Simulation summary

With r2SCAN+rVV10, we obtain for rhombohedral NbScC<sub>2</sub> in R-3m a formation energy of -0.78 eV per atom.

With r2SCAN+rVV10, we obtain for orthorhombic CdLiKTe<sub>2</sub> in Cmc2<sub>1</sub> a formation energy of -0.96 eV per atom.

With r2SCAN+rVV10, we obtain for tetragonal Sc<sub>8</sub>ZnMg<sub>3</sub>Se<sub>16</sub> in P-4m2 a formation energy of -1.78 eV per atom.

Calculations on tetragonal Ba<sub>2</sub>FeTaO<sub>6</sub> (barium iron tantalate) in P4/mmm with r2SCAN+U yield a formation energy of -2.98 eV per atom.

Calculations on SrCu3O4 in Pm-3n with r2SCAN+U yield a formation energy of -1.33 eV per atom.

Calculations on orthorhombic Zr<sub>3</sub>MgCeN<sub>6</sub> in Cmc2<sub>1</sub> with r2SCAN yield a formation energy of -1.69 eV per atom.

With PBEsol, we obtain for Mg2TiVRh4 in Fd-3m a formation energy of -0.56 eV per atom.

Calculations on tetragonal Pd<sub>2</sub>SrAs<sub>2</sub> in I4/mmm with r2SCAN yield a formation energy of -0.84 eV per atom.

Calculations on Ca2LaYGa2O8 in Pmc21 with r2SCAN yield a formation energy of -3.07 eV per atom.

Calculations on orthorhombic Cu<sub>3</sub>AgO<sub>4</sub> in Pmmm with r2SCAN yield a formation energy of -0.61 eV per atom.

Calculations on InV2O4 in I41/amd with r2SCAN yield a formation energy of -2.26 eV per atom.

Calculations on NaSr15Ir8Ta8O48 in R3 with r2SCAN yield a formation energy of -2.64 eV per atom.

Calculations on Re2BC in P-6m2 with r2SCAN yield a formation energy of -0.18 eV per atom.

With r2SCAN+rVV10, we obtain for monoclinic LaAsO<sub>3</sub> in P2<sub>1</sub>/m a formation energy of -2.73 eV per atom.

With r2SCAN+rVV10, we obtain for monoclinic HfPu<sub>2</sub>Ba<sub>4</sub>O<sub>10</sub> in P2<sub>1</sub>/c a formation energy of -3.41 eV per atom.

With r2SCAN, we obtain for NaLa2Th2Pa in P-3m1 a formation energy of 0.09 eV per atom.

Calculations on RbLa7Sb4Te4 in R-3m with r2SCAN+rVV10 yield a formation energy of -1.67 eV per atom.

Calculations on AlTe in C2/m with HSE06+D3 yield a formation energy of -0.40 eV per atom.

Calculations on monoclinic Ta<sub>16</sub>Zn<sub>7</sub>AgO<sub>48</sub> in C2/m with r2SCANh yield a formation energy of -2.75 eV per atom.

With r2SCAN, we obtain for Mg2Al2Ge2O9 in P-3c1 a formation energy of -2.61 eV per atom.

With r2SCAN+U, we obtain for monoclinic Fe<sub>8</sub>Sr<sub>11</sub>BaO<sub>24</sub> in Cm a formation energy of -2.54 eV per atom.

Calculations on Hf3PbB5 in R-3m with r2SCAN yield a formation energy of -0.89 eV per atom.

Calculations on PtAl7F24 in P-1 with r2SCAN0 yield a formation energy of -3.63 eV per atom.

With r2SCAN, we obtain for scheelite-type dysprosium niobate a formation energy of -3.48 eV per atom.

With r2SCANh, we obtain for monoclinic Mo<sub>8</sub>In<sub>16</sub>O<sub>47</sub>Se in Pm a formation energy of -1.81 eV per atom.

Calculations on monoclinic Mn<sub>2</sub>Mg<sub>3</sub>O<sub>6</sub> in C2/m with r2SCAN+U yield a formation energy of -2.57 eV per atom.

With r2SCAN, we obtain for trigonal Ho<sub>14</sub>Si<sub>3</sub>As<sub>13</sub> in P-3m1 a formation energy of -1.60 eV per atom.

Calculations on trigonal ZnP<sub>2</sub>O<sub>6</sub>N<sub>2</sub>H<sub>6</sub> in P-3 with r2SCAN+D4 yield a formation energy of -1.38 eV per atom.

Calculations on tetragonal ZnBaSi in P4/nmm with r2SCAN yield a formation energy of -0.41 eV per atom.

Calculations on hexagonal CuNa<sub>2</sub>Cs<sub>3</sub>As<sub>2</sub> in P6<sub>3</sub>/mmc with r2SCAN+rVV10 yield a formation energy of -0.45 eV per atom.

Calculations on monoclinic Co<sub>23</sub>BeO<sub>24</sub> in Cm with r2SCAN+U yield a formation energy of -1.26 eV per atom.

Calculations on monoclinic AlZn<sub>6</sub>AgTe<sub>2</sub>S<sub>6</sub> in Cm with r2SCAN yield a formation energy of -0.79 eV per atom.